## bare p(2×2)-reconstructed Si(100) with tilted dimers, reaction SiMe3(NHSiMe3) → SiMe3* + NHSiMe3* (dissociative adsorption), periodic cell with a 1.18 nm² cross section
r2SCAN+rVV10 results
change in the slab's outward dipole per supercell on going from the initial surface to the saddle point: 0.67 e Å
q_Hirshfeld(reacting N) at the TS: -0.23 e
change in the supercell dipole normal to the surface (positive outward), products adsorbed vs. before the step: 0.51 e Å